Simulation summary

DFT (r2SCAN) run on tetragonal HgMn(SCN)4 (space group #82) finished: electric field gradient V_zz at N = -3.37 ×10²¹ V/m², asymmetry parameter of the electric field gradient at N = 0.57, magnitude of the N quadrupole coupling constant = 1.66 MHz, highest pure quadrupole resonance frequency of nitrogen = 1.48 MHz, electric field gradient V_zz at S = 19.3 ×10²¹ V/m², asymmetry parameter of the electric field gradient at S = 0.73